First-principles data

At the r2SCAN ΔSCF on r2SCAN+rVV10 geometries level, a Co atom (bonded to 7 C, and to 2 Co of the surface) of intact adsorbed CoCp(CO)2 on uncovered (0001) face of cobalt (adsorption density 1.19 nm⁻²) (remark: its lab check passed, but had no case like this; less sure for a transition metal in a compound) shows a cobalt 2p3/2 core-electron binding energy shift (ΔCEBE) from the same level in the substrate of 0.68 eV, an initial-state contribution to the substrate-referenced cobalt 2p3/2 binding-energy shift of 0.14 eV and a Co 2p3/2 core-level shift from the substrate line (final-state part only) of 0.54 eV.